First-principles data

RPBE run on Al diffusion along the Σ17 (530)[001] symmetric tilt grain boundary in bcc Mo (remark: the same calculation in r2SCAN missed its lab check) finished: energy of the substitutional Al above the most stable state of Al there = 0.00 eV, energy of the pair of substitutional Al and a vacancy on Mo sites above the most stable state of Al there = 1.19 eV, energy of the Al interstitial or interstitialcy above the most stable state of Al there = 1.02 eV
DFT-r2SCAN run on Al diffusion along the coincidence interface of Ru(0001) with N-terminated TiN(111), 16:13 surface unit cells, twist angle 13.9°, in-plane strain in TiN of 0.3% and 0.3% (remark: this method missed its lab check; an idealized interface) finished: energy of the substitutional Al above the most stable state of Al there = 0.00 eV, energy of the pair of substitutional Al and a vacancy on Ru sites above the most stable state of Al there = 0.77 eV